DFT results

Within transition-state theory on rev-vdW-DF2//r2SCAN+rVV10 (no better than guessing on published processes), the initial uptake of MoO2Br2 after the inhibitor acetylacetone (enol) (100 Pa; a layer with a one-molecule gap in each cell wherever it stays) on bare TiN(100) versus amorphous SiO2 with 4.1 OH per nm² (precursor at 10 Pa) (remark: this method missed its lab check on sticking probabilities; first steps on ideal surfaces, not a film's selectivity; one patch of a glass that a learned potential made; the limits are for a further step that takes 1 s or no time; the slab has a lower form; this approach missed its lab check on selectivity; uptake on TiN(100) is rough) is found to have a lower limit of log10 of the uptake rate on TiN(100) over that on SiO2 (250 °C) of 3.1, a lower limit of log10 of the uptake rate on TiN(100) over that on SiO2 (400 °C) of 2.7, a lower limit of log10 of the uptake rate on TiN(100) over that on SiO2 (550 °C) of 2.4, a upper limit of log10 of the uptake rate on TiN(100) over that on SiO2 (250 °C) of 6.2, a upper limit of log10 of the uptake rate on TiN(100) over that on SiO2 (400 °C) of 5.2 and a upper limit of log10 of the uptake rate on TiN(100) over that on SiO2 (550 °C) of 4.4.